- C15H15Br2NO4 (P-1): r2SCAN+rVV10 electrons per atom (filled shells, C 2p) 2.7, band centre from the valence band top (filled shells, C 2p) -5.07 eV, electrons per atom (filled shells, H 1s) 0.7, band centre from the valence band top (filled shells, H 1s) -5.04 eV, electrons per atom (filled shells, O 2p) 4.4, band centre from the valence band top (filled shells, O 2p) -4.03 eV